At the HSE06 with spin–orbit coupling level, positive charge carriers (holes) in Sr₂CaAsN in Imma, orthorhombic shows a maximum S²σ/τ at room temperature for abs(S) ≥ 100 μV/K of 2.7 ×10¹⁰ W/(m K² s) and a maximum S²σ/τ at 600 K for abs(S) ≥ 100 μV/K of 20 ×10¹⁰ W/(m K² s).
At the HSE06 with spin–orbit coupling level, electron transport in BiSbTe₃ in P2/m, monoclinic shows a maximum S²σ/τ at 600 K for abs(S) ≥ 100 μV/K of 9.7 ×10¹⁰ W/(m K² s) and a maximum S²σ/τ at 900 K for abs(S) ≥ 100 μV/K of 11 ×10¹⁰ W/(m K² s).
According to HSE06 with spin–orbit coupling, positive charge carriers (holes) in SrYO(BO₃) in Pnma, orthorhombic has a maximum power factor divided by relaxation time at 900 K of 18 ×10¹⁰ W/(m K² s).
At the r2SCAN with spin–orbit coupling level, electron transport in W₃Se₂S₄ in P3m1, trigonal (remark: The undoped crystal's own electrons and holes change the coefficient by 10 μV/K or more up to 10¹⁸ per cm³ at 900 K, and the second set's often at heavier doping and lower temperature too. Those values hang on the gap, and on giving electrons and holes the same relaxation time. r2SCAN usually makes a gap too narrow. HSE06 gives these bands a gap of 1.06 eV) shows a maximum S²σ/τ at room temperature for abs(S) ≥ 100 μV/K of 11 ×10¹⁰ W/(m K² s).
According to HSE06 with spin–orbit coupling, positive charge carriers (holes) in triclinic calcium arsenate fluoride apatite (remark: The holes are so heavy that they may hop rather than move in bands, which the calculation assumes) has a maximum power factor divided by relaxation time at room temperature of 4.1 ×10¹⁰ W/(m K² s), a maximum power factor divided by relaxation time at 600 K of 5.4 ×10¹⁰ W/(m K² s) and a maximum power factor divided by relaxation time at 900 K of 5.4 ×10¹⁰ W/(m K² s).
According to r2SCAN with spin–orbit coupling, holes in W3MoSe4S4 in P3m1 (remark: The undoped crystal's own electrons and holes change the coefficient by 10 μV/K or more up to 10¹⁹ per cm³ at 900 K, and the second set's often at heavier doping and lower temperature too. Those values hang on the gap, and on giving electrons and holes the same relaxation time. r2SCAN usually makes a gap too narrow. HSE06 gives these bands a gap of 0.95 eV) has a maximum S²σ/τ at 600 K for abs(S) ≥ 100 μV/K of 8.8 ×10¹⁰ W/(m K² s).
According to HSE06 with spin–orbit coupling, electron transport in Ir₂ZnB₂ in I4/mmm, tetragonal has a maximum power factor divided by relaxation time at room temperature of 4.6 ×10¹⁰ W/(m K² s), a maximum power factor divided by relaxation time at 600 K of 8.8 ×10¹⁰ W/(m K² s) and a maximum power factor divided by relaxation time at 900 K of 5.8 ×10¹⁰ W/(m K² s).
At the HSE06 with spin–orbit coupling level, positive charge carriers (holes) in antimony pentoxide in C2/c, monoclinic shows a maximum power factor divided by relaxation time at room temperature of 14 ×10¹⁰ W/(m K² s), a maximum power factor divided by relaxation time at 600 K of 25 ×10¹⁰ W/(m K² s) and a maximum power factor divided by relaxation time at 900 K of 28 ×10¹⁰ W/(m K² s).
According to r2SCAN with spin–orbit coupling, positive charge carriers (holes) in LaNb₇O₁₉ in P321, trigonal has a maximum power factor divided by relaxation time at room temperature of 5.1 ×10¹⁰ W/(m K² s), a maximum power factor divided by relaxation time at 600 K of 7.8 ×10¹⁰ W/(m K² s) and a maximum power factor divided by relaxation time at 900 K of 11 ×10¹⁰ W/(m K² s).
At the HSE06 with spin–orbit coupling level, positive charge carriers (holes) in Ca₁₁Si₄O₁₈S in I4/mmm, tetragonal (remark: The holes are so heavy that they may hop rather than move in bands, which the calculation assumes) shows a maximum power factor divided by relaxation time at room temperature of 5.7 ×10¹⁰ W/(m K² s), a maximum power factor divided by relaxation time at 600 K of 5.2 ×10¹⁰ W/(m K² s) and a maximum power factor divided by relaxation time at 900 K of 6.7 ×10¹⁰ W/(m K² s).
At the r2SCAN with spin–orbit coupling level, positive charge carriers (holes) in BaZnSi in P6₃/mmc, hexagonal (remark: The undoped crystal's own electrons and holes change the coefficient by 10 μV/K or more up to 10²¹ per cm³ at 300 K, up to 10²¹ at 600 K and up to 10²¹ at 900 K, and the second set's often at heavier doping and lower temperature too. Those values, of which some even have their sign reversed, hang on the overlap, and on giving electrons and holes the same relaxation time. r2SCAN can close a real gap. HSE06 gives these bands no gap) shows a maximum power factor divided by relaxation time at room temperature of 0.15 ×10¹⁰ W/(m K² s).
At the HSE06 with spin–orbit coupling level, electron transport in Sc(NH₃)Br₃ in P-1, triclinic shows a maximum power factor divided by relaxation time at 600 K of 7.1 ×10¹⁰ W/(m K² s) and a maximum power factor divided by relaxation time at 900 K of 7.2 ×10¹⁰ W/(m K² s).
At the HSE06 with spin–orbit coupling level, positive charge carriers (holes) in Mo₂TeSe₂S in P3m1, trigonal shows a maximum power factor divided by relaxation time at room temperature of 1.7 ×10¹⁰ W/(m K² s), a maximum power factor divided by relaxation time at 600 K of 2.8 ×10¹⁰ W/(m K² s) and a maximum power factor divided by relaxation time at 900 K of 3.1 ×10¹⁰ W/(m K² s).
According to HSE06 with spin–orbit coupling, holes in AgRhGeS4 in Imma has a maximum power factor divided by relaxation time at room temperature of 16 ×10¹⁰ W/(m K² s), a maximum power factor divided by relaxation time at 600 K of 44 ×10¹⁰ W/(m K² s) and a maximum power factor divided by relaxation time at 900 K of 61 ×10¹⁰ W/(m K² s).
According to r2SCAN with spin–orbit coupling, electrons in C7H5KOS in C2/c has a maximum power factor divided by relaxation time at room temperature of 4.0 ×10¹⁰ W/(m K² s) and a maximum power factor divided by relaxation time at 600 K of 7.0 ×10¹⁰ W/(m K² s).
According to HSE06 with spin–orbit coupling, electron transport in CsPdCl₃ in Ibam, orthorhombic has a maximum power factor divided by relaxation time at 600 K of 13 ×10¹⁰ W/(m K² s) and a maximum power factor divided by relaxation time at 900 K of 12 ×10¹⁰ W/(m K² s).